Computed values

reaction RhCl(PF3)2(g) + e⁻ → RhCl(PF3)(g) + PF3⁻(g); PBE0-D3(BJ)//ωB97X-D3(BJ) (remark: not checked against measurements; a ground state's spin is unsure); thermochemical threshold energy at 0 K: 2.19 eV
the gas-phase ion-pair formation e⁻ + GeH2F → GeHF⁺ + H⁻ + e⁻; r2SCAN-D4//ωB97X-D3(BJ) (remark: not checked against measurements); thermochemical threshold energy at 0 K: 10.92 eV